We ran r²SCAN on Au₆GeMg (I4/mmm, #139) and found that its density of states at the Fermi energy including spin-orbit interaction is 0.33 per eV per atom.